First-principles data

[r2SCAN meta-GGA] V in Pm-3n: formation energy = 0.04 eV/atom
[r2SCAN meta-GGA] Fe1 Ga1 Mn1 in #194, elements: metals: energy of the cheapest swap of two unlike atoms = 0.08 eV
[r2SCAN meta-GGA] HfSi26C27 in F-43m, (311) surface (remark: may be polar): surface energy = 3.65 J/m2
[r2SCAN meta-GGA] Cs2 O9 Ti4 (100) surface in #12: surface energy = 0.23 J/m2
[HSE06 hybrid DFT] Cu2 Ge1 S2 Te1 in #9: calculated band gap = 1.38 eV
[r2SCAN+D4] CdI2-type RhTe2: shear modulus = 20 GPa, Young's modulus = 55 GPa
[r2SCAN meta-GGA] GdMg2Ru in Cmcm: shear modulus = 29 GPa, Young's modulus = 76 GPa
[HSE06 hybrid DFT] AlSiCN in Pmn21: net magnetic moment = 0.00 μB/atom
[r2SCAN meta-GGA] In1 Mn2 Pd4 Sb1 in #166: shear modulus = 29 GPa, Young's modulus = 82 GPa
[r2SCAN meta-GGA] Hf2Ti3Ga4 in P21/c, (001) surface: work function = 4.02 eV
[HSE06 hybrid DFT] O9 Ra3 Te2 in #194: calculated band gap = 4.33 eV
[r2SCAN+rVV10] Cd1 Cl3 Rb1 in #62: density = 3.80 g/cm³, energy above competing phases = -26 meV/atom, cohesive energy = 3.05 eV/atom
[r2SCAN+DMFT at 600 K, paramagnetic] perovskite CaNbO3, double counting: following, kelvin: 600: paramagnet's gap by DMFT = 0.0 eV, mass enhancement by DMFT = 1.35, paramagnet's largest lasting local moment along one axis by DMFT = 0.27 μB, largest instantaneous local moment along one axis by DMFT = 1.48 μB
[HSE06 hybrid DFT] Na1 Nb3 O8 in #72: calculated band gap = 3.79 eV
[r2SCAN meta-GGA] Ge2 Lu1 Ni1 in #71: formation energy = -0.66 eV/atom
[r2SCAN meta-GGA] Sn2Te3 in R-3m, neutral Sn vacancy: change of the net moment by a vacancy = 0.00 μB
[r2SCAN+U] Cr1 Ho3 O6 in #148, neutral Cr vacancy, chromium chemical potential at its upper limit: formation energy = 8.44 eV
[r2SCAN meta-GGA] B2 Ru2 Y1 in #70: density = 7.28 g/cm³, energy above competing phases = -47 meV/atom, cohesive energy = 6.44 eV/atom, states at Fermi level = 0.26 per eV per atom
[r2SCAN, against HSE06's band edges] Ba1 Na1 Sn1 in #44, Co interstitial: defect's deepest level, from the nearer band edge = 0.05 eV
[the study of adsorption in HSE06+D4 (starting from r2SCAN+rVV10's structures)] As1 Se2 (001) surface in #5, slab: large: adsorption energy of CO by HSE06+D4 = -0.17 eV
[r2SCAN meta-GGA] Al3 Mg1 Sc5 in #193: formation energy = -0.36 eV/atom
[r2SCAN meta-GGA] Ba2CuS3 in Pnma: formation energy = -1.69 eV/atom
[r2SCAN meta-GGA] Mg2ZnAs2 in P3m1: shear modulus = 30 GPa, Young's modulus = 78 GPa
[r2SCAN+U+rVV10] Co1 O6 P2 in #15: density = 3.42 g/cm³, energy above competing phases = -38 meV/atom